Calculated properties

Crystal & Symmetry & Case & Method & Remark & Result \\
\hline
ScBiSe$_3$ & P2$_1$/m & (010) surface, 7.9 Å thick & DFT-PBEsol & - & ionization energy 5.56 eV \\
ZrTiGe & P-62m & (10-10) surface, 18.3 Å film & PET-MAD-S 1.6 (machine-learned potential) & - & E$_{surf}$ 2.15 J m-2 \\
KRbSn$_2$S$_2$O & C2/m & - & DFT-PBEsol & - & electron band mass 0.23 m₀ \\
CaSb & R3m & (11-20) surface, 4.8 Å film & DFT-PBEsol & - & ionization energy 3.77 eV \\
Zr3Se & I-4 & - & DFT-HSE06 & - & calculated bandgap 0.00 eV \\
TiMo3 & P21/m & (010) surface, 4.4 Å film & DFT-PBEsol & - & calculated bandgap 0.00 eV \\
Ga$_2$Al$_2$P$_3$Sb & Amm2 & neutral missing P atom (site 2 of 2), pure-element reservoirs, 32-atom supercell & DFT-PBEsol & doubtful & formation enthalpy 3.60 eV \\
BiIO$_4$ & Pca2$_1$ & H-for-O substitution (site 2 of 4), 1 in every 16 substituted & r2SCAN+D3(BJ) & - & lattice parameter along the a axis 5.622 Å; lattice constant b 10.97 Å; c 5.699 Å; average distance from the dopant site to its nearest neighbor 2.096 Å; per-atom volume change ΔV/V$_0$ -1.079 % \\
ZnAlNO & Pca2$_1$ & (100) surface, 11.0 Å thick & r2SCAN+D3(BJ)-ATM & - & ionization energy 5.67 eV \\
Ti2ZnN & P63/mmc & - & vdW-DF-cx & - & N(E) within ~0.4 eV of E$_F$ 0.546 states/eV per atom \\
Sc$_3$AuAl$_2$ & P4/mmm & (110) surface, 4.8 Å thick & DFT-r2SCAN & - & E$_{surf}$ 1.36 J m-2 \\
Mn$_2$FeCoAl$_2$ & P4mm & - & MACE-MPA-0 (machine-learned potential) & - & isotropic shear modulus μ (Hill approximation) 88.89 GPa; isotropic Young's modulus in the Voigt–Reuss–Hill (VRH) scheme 221.7 GPa; ΔH$_{mix}$ relative to MnFeAl (P4/nmm) and MnCoAl (P4/nmm) -9.519 meV/atom; Voigt-Reuss-Hill Poisson ratio ν$_{VRH}$ 0.247; v$_L$ (polycrystal) 6.374 km/s; transverse elastic wave velocity in the polycrystal 3.693 km/s \\